First-principles data

| Crystal | Space group | Method | Result | experiment |
|---|---|---|---|---|
| orthorhombic GeB₂O₄ | No. 40 | DFT (r2SCAN) | calculated energy band gap 4.72 eV | - |
| orthorhombic nitrous oxide | No. 62 | optB86b-vdW | ρ 1.56 g cm⁻³; E_compound − E_competing phases 189 meV atom⁻¹ | N2O (solid, Pa-3): density 1.605 g/cm³ (78 K) |
| tetragonal In₄Se₃S₃ | No. 119 | r2SCAN+rVV10 | shear modulus 17 GPa; Young's modulus E 46 GPa | - |
| spinel MgGa2O4 | Fd-3m | DFT (r2SCAN) | ρ 5.22 g cm⁻³; E_compound − E_competing phases 20 meV atom⁻¹; cohesive energy per atom 5.05 eV/atom | density 5.298 g/cm³ (spinel, X-ray density) |